Calculated properties

Task: estimate the HSE06+D3(BJ) result for AsCaClHg in R$\bar{3}$m.
Answer: calculated minimum vertical band gap 0.644 eV and hole conductivity effective mass (directional harmonic mean) 0.240 m_0

Task: estimate the LDA result for Al$_2$CuLa in F$\bar{4}$3m.
Answer: E$_f$ -0.20 eV/atom